Calculated properties

compound & symmetry & system & functional & remark & result \\
\hline
triclinic MoW2FeS4 & P-1 & - & r2SCAN meta-GGA & - & average volume per atom 17 Å3/atom \\
tetragonal Y4ZrN5 & I4/m & neutral Y-site vacancy, 30-atom simulation cell & DFT (PBEsol) & - & electronic DOS in a window of about ±0.4 eV centered on the Fermi energy 0.068 states/eV per atom \\
tetragonal Hf5MoRu4 & P4/mmm & (110) face, film thickness 6.8 Å & DFT (PBEsol) & - & surface energy per unit area 2.6 J/m² \\
rhombohedral Mg2Ga & R32 & (10-10) face, film thickness 9.2 Å & DFT (PBEsol) & - & work function φ 3.5 eV \\
rhombohedral LaAuSTe & R-3m & 2D sheet, 1L & rVV10 & - & mean nearest-neighbour (NN) spacing 2.808 Å; distance between the outermost atomic planes 8.884 Å; unit-cell parameter a 4.710 Å \\
tetragonal LaAg2Si2 & I4/mmm & (100) face, film thickness 8.5 Å & r2SCAN meta-GGA & - & work function φ 3.8 eV \\
cubic WMo2Cr & F-43m & (110) face, film thickness 8.7 Å & DFT (PBEsol) & doubtful & total magnetic moment per atom 0.1 μB/atom \\
rhombohedral WCo & R-3m & (10-10) face, film thickness 6.2 Å & r2SCAN+rVV10 & - & total magnetic moment per atom 0.6 μB/atom \\
orthorhombic ZrTiPt2Si2 & Pmc21 & (010) face, film thickness 22.3 Å & HSE06 hybrid DFT & doubtful: it includes the strain energy of another functional's geometry & surface energy per unit area 2.5 J/m² \\
Sc3PdPt2Sn3 & P-62m & - & PET-OMAD-S (machine-learned potential) & - & average volume per atom 19 Å3/atom \\
rhombohedral Y4Rh2Au & R-3m & (10-11) face, film thickness 4.1 Å & r2SCAN+SOC & - & work function φ 2.4 eV \\
TiNbMoCo & Imm2 & (100) surface, 6.4 Å film & DFT (PBEsol) & - & theoretical bandgap energy 0.0 eV \\
TaRu2Ge & - & (100) film, about 8 Å thick (on the ordered crystal's own axes), with Os for the outermost Ru & HSE06 hybrid DFT & - & work function φ 4.7 eV \\
triclinic MgGa2SeSTe2 & P1 & - & DFT (PBEsol) & - & average volume per atom 27 Å3/atom \\
triclinic RbKAg2Cl6 & P-1 & - & SevenNet-l3i5 (machine-learned potential) & doubtful: it relaxed to a cell whose proportions differ from the given one's by over 8% & polycrystalline shear wave velocity 1.500 km s⁻¹; Θ_D (elastic) 154.0 K \\
trigonal Hf4TaSe5Te5 & P3m1 & - & optB88-vdW & - & electronic DOS in a window of about ±0.4 eV centered on the Fermi energy 0.298 states/eV per atom \\